Calculated properties

| Crystal | Symmetry | System | Theory | Result | experiment |
|---|---|---|---|---|---|
| HfZrTa2N4 | #25 | - | r2SCAN+rVV10 | DOS within ~0.2 eV of E_F 0.286 states/eV per atom | - |
| Nb2W2CN3 | #156 | - | hybrid DFT (HSE06) | DOS within ~0.2 eV of E_F 0.225 states/eV per atom | - |
| Ga4NP2As | P-4m2 | - | SCAN0 | calculated direct gap E_g,dir 1.872 eV | - |
| BaScSiF | #129 | under biaxial strain of -1.5% in the (100) plane | SCAN+rVV10 | calculated E_g 0.8 eV | - |
| Cu2ZnSnSe2S2 | #31 | - | DFT (r2SCAN) | volumetric mass density 5.170 g/cm^3; mean nearest-neighbour (NN) spacing 2.347 Å; unit cell dimension a 7.765 Å; cell parameter along the b axis 6.802 Å; c 6.485 Å; mean S–neighbor distance (4 nearest neighbors) 2.348 Å | - |
| Zr4ZnGa | #97 | - | HSEsol | DOS within ~0.4 eV of E_F 0.612 states/eV per atom | - |
| Zn6STe5 | #21 | - | Stillinger-Weber (force field) | isotropic shear modulus μ (Hill approximation) 25.11 GPa; isotropic Young's modulus in the Voigt–Reuss–Hill (VRH) scheme 66.93 GPa; Poisson's ratio from the Hill-averaged bulk and shear moduli 0.333; longitudinal wave speed c_L in a polycrystal 4.273 km s⁻¹; polycrystalline shear wave velocity 2.140 km s⁻¹; Debye temperature derived from elastic moduli 238.8 K | - |
| La3As2Bi | #164 | - | DFT (r2SCAN) | E_f -1.6 eV/atom | - |
| Zr3Sc3Ru2Pd4 | #139 | - | DFT-PBEsol | volumetric mass density 8.294 g/cm^3; mean nearest-neighbour (NN) spacing 2.805 Å; unit cell dimension a 4.562 Å; c 19.94 Å; ⟨d⟩ from the Pd site to its 8 NNs 2.846 Å | - |
| Na2SnGeCl6 | #146 | - | hybrid DFT (HSE06) | K_0 5 GPa | - |
| InGaP2 | R3m | - | hybrid DFT (HSE06) | calculated E_g 1.6 eV | InGaP2 (phase not stated): band gap 1.86 eV (lattice-matched to GaAs; varies with ordering) |
| TiO2 (titanium dioxide) | #59 | - | DD-RSH-CAM+SOC | calculated direct gap E_g,dir 6.199 eV | TiO2 (anatase, I41/amd): smallest direct gap 3.5 eV |